First-principles data

Formula  Case  Method  Wiberg bond index of the Si–B bond to the leaving group  IAO charge on the central Si atom [e]  IAO partial charge of the leaving boron atom [e]  Forming-bond Si–O Wiberg index
second transition state in the aqueous cleavage of the Si-B bond of SiH2(OH)-BH3⁻ (a cluster model of boron-doped silicon) by acid hydrolysis with H3O⁺  3 further explicit waters, etchant at 1 mol/L, direct path with no adduct; at this point: Si-O forms and Si-B breaks  ωB97M-V/SMD//B3LYP-D4  0.27  1.25  -0.33  0.14